{"compound": "InGaZnO4 (amorphous, low density, 5.53 g/cm³)", "system": "O atom (bonded to 2 Ga and 2 Zn; to 2 Ga and 3 Zn without the defect; 3.51 Å from the defect) at interstitial H (charge -1; as a hydroxyl; nearest metals Zn at 2.4 Å, Zn at 2.4 Å, Ga at 2.5 Å, In at 2.9 Å and Ga at 2.9 Å)", "method": "r²SCAN", "remark": "such values missed their lab check; a learned potential made the glass; metals trap two of the electrons, and in HSE06 such forms are almost never as stable as charge +1; includes a lasting rearrangement of the glass", "NQCC C_Q for ¹⁷O [MHz]": 1.04, "electric-field-gradient (EFG) asymmetry η": 0.57}
{"compound": "amorphous mixed oxide of indium, gallium and zinc in the atomic proportions 4:2:3", "system": "O atom (bonded to 2 In and 2 Zn; 3.63 Å from the defect) at interstitial H (charge -1; as a hydroxyl; nearest metals Zn at 2.4 Å, In at 2.6 Å, In at 2.6 Å, In at 3.0 Å and In at 3.0 Å)", "method": "LAK on r²SCAN geometries", "remark": "such values missed their lab check; a learned potential made the glass; it may ionize in a larger cell; metals trap two of the electrons, and in HSE06 such forms are almost never as stable as charge +1; includes a lasting rearrangement of the glass; the sign means little, as η is near 1", "NQCC C_Q for ¹⁷O [MHz]": 1.59}
{"compound": "amorphous Ga2O3", "system": "O atom (bonded to 3 Ga; 2.59 Å from the defect) at an O vacancy holding two H (charge 0; as two H on metals; the missing O was bonded to 4 Ga; nearest metals Ga at 1.8 Å, Ga at 2.1 Å, Ga at 2.2 Å, Ga at 2.3 Å and Ga at 3.2 Å)", "method": "r²SCAN", "remark": "such values missed their lab check; a learned potential made the glass", "NQCC C_Q for ¹⁷O [MHz]": 4.68, "electric-field-gradient (EFG) asymmetry η": 0.47}
{"compound": "amorphous indium gallium oxide with an atomic In:Ga ratio of 1:1", "system": "O atom (bonded to 3 Ga; 3.92 Å from the defect) at interstitial H (charge -1; as H on metal; nearest metals Ga at 1.6 Å, Ga at 2.0 Å, Ga at 2.8 Å, In at 3.2 Å and In at 3.2 Å)", "method": "HSE06 on r²SCAN geometries", "remark": "such values missed their lab check; a learned potential made the glass; usually not the lowest form at this charge", "NQCC C_Q for ¹⁷O [MHz]": 5.49}
{"compound": "amorphous mixed oxide of indium, gallium and zinc in the atomic proportions 2:2:1", "system": "O atom (bonded to 1 In and 2 Ga; 2.16 Å from the defect) at interstitial H (charge -1; as a hydroxyl; nearest metals Ga at 2.4 Å, In at 2.6 Å, In at 2.7 Å, In at 3.2 Å and In at 3.2 Å)", "method": "HSE06 on r²SCAN geometries", "remark": "such values missed their lab check; a learned potential made the glass; metals trap two of the electrons, and in HSE06 such forms are almost never as stable as charge +1; includes a lasting rearrangement of the glass", "NQCC C_Q for ¹⁷O [MHz]": 4.67}
{"compound": "amorphous mixed oxide of indium, gallium and zinc in the atomic proportions 10:1:1", "system": "O atom (bonded to 2 In and 1 Ga; 2.52 Å from the defect) at interstitial H (charge -1; as H on metal; nearest metals In at 1.9 Å, In at 2.0 Å, Ga at 2.8 Å, Ga at 3.0 Å and In at 3.1 Å)", "method": "HSE06 on r²SCAN geometries", "remark": "such values missed their lab check; a learned potential made the glass; usually not the lowest form at this charge", "NQCC C_Q for ¹⁷O [MHz]": 5.19}
{"compound": "amorphous mixed oxide of indium, gallium and zinc in the atomic proportions 1:3:6", "system": "O atom (bonded to 1 In, 1 Ga and 2 Zn; 1.85 Å from the defect) at interstitial H (charge -1; as a hydroxyl; nearest metals Zn at 2.4 Å, Zn at 2.4 Å, Zn at 2.6 Å, Zn at 2.7 Å and In at 2.7 Å)", "method": "r²SCAN", "remark": "such values missed their lab check; a learned potential made the glass; it may ionize in a larger cell; metals trap two of the electrons, and in HSE06 such forms are almost never as stable as charge +1", "NQCC C_Q for ¹⁷O [MHz]": -2.61, "electric-field-gradient (EFG) asymmetry η": 0.51}
{"compound": "amorphous mixed oxide of indium, gallium and zinc in the atomic proportions 5:1:3", "system": "O atom (bonded to 3 In at 2.04 to 2.13 Å), defect-free, quenched sample 2", "method": "r²SCAN with semicore states", "remark": "such values missed their lab check; a learned potential made the glass", "NQCC C_Q for ¹⁷O [MHz]": 4.90}